Computed values

Compound & Symmetry & System & Theory & Remark & Result \\
\hline
otherwise clean Si(001)-2×1 with an in-plane strain of −3.0% & - & reaction GeH3* → GeH2* + H* (decomposition of an adsorbed fragment; the group's H moves to a surface Si atom that is two bonds from its site, and its Ge atom bonds to a surface Si atom that is bonded to its site) at the two atoms of one dimer (Si-GeH3 and Si-H), surface supercell of 2.22 nm² & transition-state theory on r2SCAN+rVV10 & this method missed its lab check on barriers; a bare dimer is flat rather than buckled in some state; a state with two lone dangling bonds may have a lower, spin-polarized form & log10 of k in 1/s for the activated step at a temperature of 400 °C 8.0; log10 of k in 1/s for the activated step at a temperature of 600 °C 9.1; log10 of k in 1/s for the activated step at a temperature of 800 °C 9.8; log10 of k in 1/s for the activated step at a temperature of 1000 °C 10.3 \\
Pd/Pd(2 ML)/Ru(0001) (single adatom, pseudomorphic film) & - & - & r2SCAN+rVV10 & the added element's arrangement is assumed & distance to the closest Pd atom at the transition state for the easiest surface hop 2.52 Å; elevation above the unadsorbed surface's outermost atom at the activated state of the easiest hop 2.00 Å; q$_{Bader}$ at the saddle point of the easiest hop 0.06 e; magnitude of the adatom's Hirshfeld magnetic moment (spin only) at the easiest hop's transition state 0.17 μB \\
0.5 ML O(3-fold hollow)/Mo(110)-(2×1) & - & surface Mo atom (bonded to O and 10 Mo, and to C of the adsorbate; 1.0 Å below the adsorbate-free surface's top heavy atom; one of 2 alike) beside reacted W(CO)6 (split into C5O5W (on Mo and O) and CO (on Mo)), θ = 0.89 nm⁻² & r2SCAN ΔSCF on r2SCAN+rVV10 geometries & its lab check passed, but had no case like this; other products may be lower & Fermi-referenced Mo 3d5/2 XPS binding energy calibrated to a single measured peak 228.06 eV; ΔBE(Mo 3d5/2) vs. the substrate peak 0.16 eV; Mo 3d5/2 XPS shift due to initial-state effects, measured from the substrate's own peak 0.22 eV; final-state contribution to the Mo 3d5/2 core-level shift relative to the substrate peak -0.06 eV \\
dititanium nitride & P4$_2$/mnm & interstitial oxygen ($\mathrm{O_{i}}$) diffusion, along [001], the fastest diffusion direction, p(H$_2$O) = p(H$_2$) = 1 bar, assuming a dilute solution and no compound formation & RPBE + harmonic transition-state theory on rescaled r2SCAN geometries and vibrations & not checked against measurements; one saddle of the network is mostly a move of host atoms, with an assumed prefactor; beyond the dilute limit, so only a formal value & base-10 logarithm of the permeability in atoms per meter per second at 100 °C 31.4; base-10 logarithm of the permeability in atoms per meter per second at 400 °C 26.3; base-10 logarithm of the permeability in atoms per meter per second at 800 °C 24.1 \\
gas-phase ligand exchange SiH3N(CH3)2 + AlH(CH3)2 → SiH4 + Al(N(CH3)2)(CH3)2 & - & - & r2SCAN-D4//ωB97X-D3(BJ) & not checked against measurements & enthalpy of reaction at 298 K -56.7 kJ mol⁻¹ \\
amorphous SiO2 with 4.1 OH per nm² & - & reaction O-H* + SiMe3(NMe2) → O-SiMe3* + HNMe2 (SiMe3(NMe2) = (dimethylamino)trimethylsilane), 1.45 nm² cell, gas at 10 Pa & transition-state theory on rev-vdW-DF2//r2SCAN+rVV10 & this method missed its lab check on sticking probabilities; one patch of a glass that a learned potential made; the saddle may be that of another motion; the slab has a lower form & log10(net TOF / s⁻¹) at 150 °C, without competing reactions 0.5; log10(net TOF / s⁻¹) at 250 °C, without competing reactions -0.2; log10(net TOF / s⁻¹) at 350 °C, without competing reactions -0.6; log10(net TOF / s⁻¹) at 450 °C, without competing reactions -0.9 \\
silver interstitial in amorphous As$_2$Se$_3$ & - & q = +1, cell-to-cell mean & PBEsol on r2SCAN geometries & the same calculation in r2SCAN missed its lab check; a learned potential made the glass; the guest binds to a flaw of the glass in some cells & migration barrier over 10 Å from the lowest-energy site 0.57 eV \\
amorphous SiN:H containing 20 at.% hydrogen (modeled as Si$_{44}$N$_{62}$H$_{26}$) & - & one NH3 molecule, site of lowest insertion energy in one supercell, nearest atom of the unperturbed glass 2.23 Å from its center, tightest contact N–H 2.13 Å, thermal motion neglected & r2SCAN+rVV10 & the glass is a bond-switching model; for the intact gas, which may also react with the glass & 7th highest harmonic eigenfrequency of the guest with the glass immobilised 430 1/cm; 8th highest harmonic eigenfrequency of the guest with the glass immobilised 310 1/cm; 9th highest harmonic eigenfrequency of the guest with the glass immobilised 180 1/cm; 10th highest harmonic eigenfrequency of the guest with the glass immobilised 150 1/cm; 11th highest harmonic eigenfrequency of the guest with the glass immobilised 110 1/cm; 12th highest harmonic eigenfrequency of the guest with the glass immobilised 80 1/cm \\
α-Al2O3 & R-3c & N on O's site next to a vacancy of O, charge +1, atom: Al with 4 O at 1.78 to 2.00 Å and 1 N at 1.87 Å, 1.9 Å from the defect & r2SCAN meta-GGA & - & ground-state Bader charge of Al 2.47 e; Al Bader charge variation ΔQ with respect to the perfect lattice -0.04 e \\
gaseous WCl3Br & - & name: bromotrichlorotungsten & binary-encounter-Bethe (BEB) theory on Hartree-Fock orbitals with an ωB97M-V threshold & not checked against measurements; Hartree-Fock's electronic state may differ from DFT's & total electron-impact ionization cross section at 10 eV 0.282 Å²; total electron-impact ionization cross section at 12 eV 0.632 Å²; total electron-impact ionization cross section at 15 eV 2.15 Å²; total electron-impact ionization cross section at 20 eV 6.42 Å²; total electron-impact ionization cross section at 30 eV 11.9 Å²; total electron-impact ionization cross section at 50 eV 16.1 Å² \\
cubic diamond (carbon) & - & substitutional molybdenum dopant, defect conc. 1E20/cm³, zero charge, 2 unpaired e⁻ & HSE06 (partly with r2SCAN force constants) + T-matrix and Boltzmann transport & the same calculation in r2SCAN missed its lab check; leaves out scattering by the defect's spin or reorientation; from a small supercell, whose images affect the defect strongly & κ$_L$ at 200 K 707 W/(m·K); κ$_L$ at 400 K 474 W/(m·K); κ$_L$ at 600 K 429 W/(m·K) \\
B4 zinc oxide & - & pair made of a zinc-site vacancy and copper incorporated on the zinc sublattice, charge 0, spin 3/2, about C1 symmetry, nucleus: O with 1 Cu at 1.90 Å and 3 Zn at 2.01 to 2.02 Å, 1.9 Å from the atom with the most spin, mean of 2 alike & HSE06 hybrid DFT & sensitive to the k-mesh & isotropic ¹⁷O HFCC -17.0 MHz; ¹⁷O dipolar hyperfine coupling T (A∥ = a$_{iso}$ + 2T) -11.3 MHz; ¹⁷O C$_Q$ -4.04 MHz; η$_Q$ 0.10; net unpaired spin inside the atomic Voronoi polyhedron 0.212 electrons; atomic s spin population ρ$_s$ (PAW sphere) 0.008 electrons \\
gaseous ZrCl(OH) & - & name: chloro(hydroxo)zirconium & r2SCAN-D4//ωB97X-D3(BJ) & not checked against measurements; a ground state's spin is unsure; not a one-electron transition, so may not be a spectrum's first strong band & vertical ionization energy 7.05 eV \\
gaseous IrBr2⁺ & - & quintet, cation of: iridium dibromide & ωB97M-V//ωB97X-D3(BJ) & a ground state's spin is unsure & ΔE(quintet → triplet) excluding zero-point energy 0.07 eV \\
the reaction CH3CHCH* → CH3CCH* + H* on Si-terminated PtSi(011) (axes b < a < c) & - & - & RPBE//rev-vdW-DF2 & - & reaction barrier measured from the adsorbed reactant 1.79 eV \\
surface reaction HCl_ad → Cl_ad + H_ad on Rh(111) in the presence of 6.0 preadsorbed I per nm² & - & A = 1.01 nm² & RPBE//rev-vdW-DF2 & it binds differently on the clean surface; the clean surface's value is doubtful & transition-state energy relative to that on the clean surface, both referenced to the gas phase 0.29 eV \\
otherwise hydrogen-terminated Ge(110) surface & - & band of the symmetric P-H stretch of PH2 bonded to Ge (one mode per cell) at the reacting site after the step PH3(g) → PH2* + H* (at two bonded surface atoms (bare Ge and bare Ge)), simulation cell of 1.4 nm² & rev-vdW-DF2 & the product may have lower forms & average length of the stretching bonds 1.434 Å \\
a-InGaZnO$_4$ & - & Zn atom (neighbours O at 1.92 and 2.00 Å; H at 1.62 and 1.67 Å; nearest metal Ga at 3.01 Å; 1.62 Å from the defect) at an O vacancy holding two H (charge +1; as two H on metals; the missing O was bonded to 1 Ga and 2 Zn; nearest metals Zn at 1.7 Å, Zn at 2.6 Å, Ga at 3.5 Å, Zn at 3.5 Å and Zn at 3.5 Å) & HSE06 on r2SCAN geometries & a learned potential made the glass; this form is never the stable one in HSE06 & s contribution to the local spin moment in the PAW sphere -0.018 electrons; spin-up minus spin-down p occupancy of the atom's PAW sphere 0.049 electrons; local d spin magnetization in the PAW sphere 0.049 electrons \\
gas-phase ion-pair formation e⁻ + SiF3(dmae) → SiF2(dmae)⁺ + F⁻ + e⁻ & - & dmae: 2-dimethylaminoethoxo & B2GP-PLYP-D3(BJ)//ωB97X-D3(BJ) & not checked against measurements & reaction threshold energy from thermochemistry at 0 K 8.16 eV \\
Si2CN4 & Aea2 & interstitial Al & HSE06 hybrid DFT & a lower state may be missing; a charge may not be stable; the carriers may be the host's own; the host's gap may be too narrow; this method missed its lab check & (3−/4−) thermodynamic transition level above the valence band edge 5.69 eV; (3−/4−) thermodynamic transition level below the conduction band edge 0.12 eV \\
solution-phase reaction Si(OH)$_3$(NHBH$_2$) + HF → BH$_2$(NH$_2$) + SiF(OH)$_3$ (solvent: water) & - & un-ionized molecules at 1 M in pure water, without explicit solvation & DLPNO-CCSD(T)/CBS//B3LYP-D4 plus ωB97M-V/SMD solvation & ωB97M-V favors borates' fluorination far too much, to judge by measurements; the continuum hydrates HF too weakly & free energy of reaction ΔG$_r$ (T = 25 °C) -91.1 kJ mol⁻¹ \\
Pca2₁ ZrO$_2$ with 6.25% Si on the cation sites & - & on a (001) polar-phase template at -3% epitaxial strain, in its own energetically favored orientation, one Zr$_{30}$Si$_2$O$_{64}$ quasirandom configuration & r2SCAN meta-GGA & not checked against measurements & smallest of the three pseudocubic lattice parameters 4.908 Å; middle pseudocubic lattice parameter 5.168 Å; largest pseudocubic lattice parameter 5.372 Å \\
AlN(10-10), with one F on each top Al and one H on each top N, after replacing 1.1 N per nm² by 3 F each & - & cell area 0.93 nm² & r2SCAN+rVV10 & a rebuilt layer, which a real surface needn't reach & highest occupied state of the slab's upper half relative to the vacuum level -8.10 eV; E$_{LUMO}$ − E$_{vac}$ for the upper half of the slab -3.67 eV \\
an O vacancy with added N near the interface of amorphous SiO2 on amorphous InGaZnO4 & - & 2.2 Å into the amorphous InGaZnO4 from interface 1 & HISS & one site in one model; a nearby site is lower; a lower state of another sort isn't counted; includes a wider rearrangement of the stack; an unsure charge correction; the same calculation in HSE06 missed its lab check & Fermi level above the amorphous InGaZnO$_4$ VBM at which charge states +4 and +2 have equal formation energy 2.02 eV \\